La-substituted polar orthorhombic Hf<sub>0.5</sub>Zr<sub>0.5</sub>O<sub>2</sub> with La on 12.5% of cation sites and 3.12% of the O sites vacant to compensate it, (111) film, +2% biaxial strain, one Hf<sub>14</sub>Zr<sub>14</sub>La<sub>4</sub>O<sub>62</sub> SQS, lowest-barrier unconstrained switching path found, 32 f.u. | r2SCAN+rVV10 (remark: not checked against measurements; the polar phase is strongly distorted; the saddle is unconfirmed) | switching barrier: 68.9 meV per formula unit
polar orthorhombic (Pca21) ZrO2 with Y on 6.25% of the cation sites and V on 6.25% of the cation sites, stress-free, one quasi-random Zr28Y2V2O64 cell, uniform polarization reversal with the polar and spacer layers swapping roles | LDA (remark: not checked against measurements) | switching barrier: 15.2 meV per formula unit | energy of the reversed state relative to the start, with the dopants left in place: 1.6 meV per formula unit | spontaneous polarization (half the charge switched along c): 48.8 μC/cm²
polar orthorhombic (Pca21) ZrO2 with In on 6.25% of the cation sites and compensating vacancies on 1.56% of the O sites, (111) film at -2% biaxial strain, one quasi-random Zr30In2O63 cell, uniform polarization reversal through the tetragonal structure | r2SCAN+rVV10 (remark: not checked against measurements) | switching barrier: 24.9 meV per formula unit | energy of the reversed state relative to the start, with the dopants left in place: 6.1 meV per formula unit | spontaneous polarization (half the charge switched along c): 52.3 μC/cm² | spontaneous polarization (normal to the film): 31.2 μC/cm²
wurtzite-phase ZnS, stress-free, uniform polarization reversal through the layered hexagonal structure | RPA@r2SCAN on r2SCAN+rVV10 geometries (remark: not checked against measurements) | switching barrier: 323.7 meV per formula unit
ZrO<sub>2</sub> (orthorhombic, Pca21, polar) with 3.12% of the anions replaced by N and 3.12% by F, polar–spacer layer exchange pathway, uniform ferroelectric switching in a Zr<sub>32</sub>O<sub>60</sub>N<sub>2</sub>F<sub>2</sub> supercell at zero stress | PBEsol (remark: not checked against measurements) | switching barrier: 66.2 meV per formula unit | energy of the reversed state relative to the start, with the dopants left in place: 50.4 meV per formula unit | spontaneous polarization (half the charge switched along c): 52.0 μC/cm²
Ca,Nb-codoped polar orthorhombic ZrO<sub>2</sub> (Pca2₁) with 6.25% Ca and 12.5% Nb on the cation sites, stress-free, one Zr<sub>26</sub>Nb<sub>4</sub>Ca<sub>2</sub>O<sub>64</sub> SQS, homogeneous ferroelectric reversal along the tetragonal-mediated path | PBEsol (remark: not checked against measurements) | switching barrier: 31.9 meV per formula unit | energy of the reversed state relative to the start, with the dopants left in place: -13.1 meV per formula unit | spontaneous polarization (half the charge switched along c): 52.8 μC/cm²
wurtzite AlN with Mg on 8.33% of the cation sites and Zr on 8.33% of the cation sites, (0001) film at +2% biaxial strain, one quasi-random Al40Mg4Zr4N48 cell, uniform polarization reversal through the layered hexagonal structure | PBEsol (remark: not checked against measurements) | switching barrier: 162.9 meV per formula unit | energy of the reversed state relative to the start, with the dopants left in place: 0.9 meV per formula unit | spontaneous polarization (half the charge switched along c): 110.7 μC/cm²
Mg,Ta-codoped polar orthorhombic Hf<sub>0.5</sub>Zr<sub>0.5</sub>O<sub>2</sub> (Pca2₁) with 6.25% Mg and 12.5% Ta on the cation sites, zero stress, single Hf<sub>13</sub>Zr<sub>13</sub>Ta<sub>4</sub>Mg<sub>2</sub>O<sub>64</sub> SQS cell, homogeneous polarization switching with polar and spacer layers interchanged | r2SCAN (remark: not checked against measurements; another path to the same state is lower) | switching barrier: 41.8 meV per formula unit
Al,Ta-codoped polar orthorhombic Hf<sub>0.5</sub>Zr<sub>0.5</sub>O<sub>2</sub> (Pca2₁) with 6.25% Al and 6.25% Ta on the cation sites, film orientation (001), biaxial strain -2%, one Hf<sub>14</sub>Zr<sub>14</sub>Al<sub>2</sub>Ta<sub>2</sub>O<sub>64</sub> SQS, switching path: uniform, via Pbcm, oxygen through the cation planes | r2SCAN+rVV10 (remark: not checked against measurements) | switching barrier: 126.7 meV per formula unit | energy of the reversed state relative to the start, with the dopants left in place: 2.4 meV per formula unit | spontaneous polarization (half the charge switched along c): 70.5 μC/cm²
Mg,Nb-codoped polar orthorhombic Hf<sub>0.5</sub>Zr<sub>0.5</sub>O<sub>2</sub> (Pca2₁) with 6.25% Mg and 12.5% Nb on the cation sites, no applied stress, one quasirandom Hf<sub>13</sub>Zr<sub>13</sub>Nb<sub>4</sub>Mg<sub>2</sub>O<sub>64</sub> supercell, single-domain homogeneous reversal, Pbcm-mediated, O crossing from one side of the cation planes to the other | PBEsol (remark: not checked against measurements) | switching barrier: 146.2 meV per formula unit | energy of the reversed state relative to the start, with the dopants left in place: 4.3 meV per formula unit | spontaneous polarization (half the charge switched along c): 68.8 μC/cm²
Ba,Nb-codoped polar orthorhombic HfO<sub>2</sub> (Pca2₁) with 3.12% Ba and 6.25% Nb on the cation sites, stress-free, one Hf<sub>29</sub>Nb<sub>2</sub>BaO<sub>64</sub> SQS, homogeneous ferroelectric reversal along the tetragonal-mediated path | HSE06 on r2SCAN+rVV10 geometries (remark: not checked against measurements) | switching barrier: 56.8 meV per formula unit
Tm-substituted polar orthorhombic HfO<sub>2</sub> with Tm on 12.5% of cation sites and 3.12% of the O sites vacant to compensate it, stress-free, one Hf<sub>28</sub>Tm<sub>4</sub>O<sub>62</sub> SQS, homogeneous ferroelectric reversal along the tetragonal-mediated path | r2SCAN (remark: not checked against measurements) | switching barrier: 41.6 meV per formula unit | energy of the reversed state relative to the start, with the dopants left in place: 33.7 meV per formula unit | spontaneous polarization (half the charge switched along c): 37.8 μC/cm²
Y-substituted polar orthorhombic Hf<sub>0.5</sub>Zr<sub>0.5</sub>O<sub>2</sub> with Y on 12.5% of cation sites and 3.12% of the O sites vacant to compensate it, (001) film, -2% biaxial strain, one Hf<sub>14</sub>Zr<sub>14</sub>Y<sub>4</sub>O<sub>62</sub> SQS, lowest-barrier unconstrained switching path found, 32 f.u. | r2SCAN (remark: not checked against measurements) | switching barrier: 53.4 meV per formula unit
polar orthorhombic (Pca21) HfO2 with Se on 3.12% of the anion sites, stress-free, Hf32O62Se2 cell, uniform polarization reversal with oxygen crossing the cation planes, through Pbcm | LDA (remark: not checked against measurements) | switching barrier: 107.0 meV per formula unit | energy of the reversed state relative to the start, with the dopants left in place: 0.2 meV per formula unit | spontaneous polarization (half the charge switched along c): 58.3 μC/cm²
Gd-substituted polar orthorhombic Hf<sub>0.75</sub>Zr<sub>0.25</sub>O<sub>2</sub> with Gd on 12.5% of cation sites and 3.12% of the O sites vacant to compensate it, zero stress, one Hf<sub>21</sub>Zr<sub>7</sub>Gd<sub>4</sub>O<sub>62</sub> SQS supercell, best unconstrained minimum-energy path found for switching 32 f.u. | PBEsol (remark: not checked against measurements; its saddle is one of uniform reversal) | switching barrier: 34.3 meV per formula unit
Sc-substituted polar orthorhombic HfO<sub>2</sub> with Sc on 6.25% of cation sites and 1.56% of the O sites vacant to compensate it, +3% biaxially strained (111) film, disorder represented by a single Hf<sub>30</sub>Sc<sub>2</sub>O<sub>63</sub> SQS, concerted polarization flip along the tetragonal pathway | r2SCAN (remark: not checked against measurements; the tetragonal structure is distorted) | switching barrier: 29.3 meV per formula unit | energy of the reversed state relative to the start, with the dopants left in place: 11.0 meV per formula unit | spontaneous polarization (half the charge switched along c): 37.4 μC/cm²
wurtzite-type AlN with zinc substituted on 16.7% and hafnium on 16.7% of the cation sites, (0001) film, -1% biaxial strain, one Al<sub>32</sub>Zn<sub>8</sub>Hf<sub>8</sub>N<sub>48</sub> SQS, lowest-barrier unconstrained switching path found, 48 f.u. | LDA (remark: not checked against measurements) | switching barrier: 80.1 meV per formula unit
polar orthorhombic (Pca21) ZrO2 with Ce on 12.5% of the cation sites, (001) film at 0% biaxial strain, one quasi-random Zr28Ce4O64 cell, uniform polarization reversal with the polar and spacer layers swapping roles | LDA (remark: not checked against measurements) | switching barrier: 19.0 meV per formula unit | energy of the reversed state relative to the start, with the dopants left in place: 5.2 meV per formula unit | spontaneous polarization (half the charge switched along c): 48.6 μC/cm²
Sc,V-codoped polar orthorhombic ZrO<sub>2</sub> (Pca2₁) with 3.12% Sc and 3.12% V on the cation sites, no applied stress, one quasirandom Zr<sub>30</sub>ScVO<sub>64</sub> supercell, single-domain homogeneous reversal, Pbcm-mediated, O crossing from one side of the cation planes to the other | HSE06 on r2SCAN+rVV10 geometries (remark: not checked against measurements) | switching barrier: 162.2 meV per formula unit
wz-Al<sub>0.75</sub>Sc<sub>0.25</sub>N with Hf and compensating vacancies on 6.25% and 2.08% of the cation lattice sites, respectively, (0001) film, -3% biaxial strain, one Al<sub>32</sub>Sc<sub>12</sub>Hf<sub>3</sub>N<sub>48</sub> SQS, lowest-barrier unconstrained switching path found, 48 f.u. | LDA (remark: not checked against measurements) | switching barrier: 80.6 meV per formula unit
polar orthorhombic (Pca21) Hf0.5Zr0.5O2 with Ge on 3.12% of the cation sites and Ti on 3.12% of the cation sites, stress-free, one quasi-random Hf15Zr15GeTiO64 cell, uniform polarization reversal through the tetragonal structure | r2SCAN (remark: not checked against measurements) | switching barrier: 37.7 meV per formula unit | energy of the reversed state relative to the start, with the dopants left in place: 3.9 meV per formula unit | spontaneous polarization (half the charge switched along c): 46.4 μC/cm²
wurtzite-type GaN with lithium substituted on 2.08% and titanium on 4.17% of the cation sites, zero stress, one Ga<sub>45</sub>Ti<sub>2</sub>LiN<sub>48</sub> SQS supercell, best unconstrained minimum-energy path found for switching 48 f.u. | HSE06 on r2SCAN+rVV10 geometries (remark: not checked against measurements) | switching barrier: 102.5 meV per formula unit
Y,W-codoped polar orthorhombic HfO<sub>2</sub> (Pca2₁) with 12.5% Y and 6.25% W on the cation sites, stress-free, one Hf<sub>26</sub>Y<sub>4</sub>W<sub>2</sub>O<sub>64</sub> SQS, homogeneous ferroelectric reversal along the tetragonal-mediated path | LDA (remark: not checked against measurements; probably an upper bound) | switching barrier: 42.0 meV per formula unit
Sr-substituted polar orthorhombic Hf<sub>0.5</sub>Zr<sub>0.5</sub>O<sub>2</sub> with Sr on 3.12% of cation sites and 1.56% of the O sites vacant to compensate it, (111) film, -2% biaxial strain, one Zr<sub>16</sub>Hf<sub>15</sub>SrO<sub>63</sub> SQS, lowest-barrier unconstrained switching path found, 32 f.u. | LDA (remark: not checked against measurements) | switching barrier: 29.5 meV per formula unit